When the reaction Mo(CO)6(g) + 3 O2(g) → Mo(s) + 6 CO2(g) is calculated with optB88-vdW//rev-vdW-DF2 (remark: this method missed its lab check, putting depositions too far uphill), the electronic reaction energy is -13.81 eV, the reaction free energy with each gas at 1 bar (200 °C) is -14.48 eV, the reaction free energy with each gas at 1 bar (300 °C) is -14.65 eV and the reaction free energy with each gas at 1 bar (400 °C) is -14.81 eV.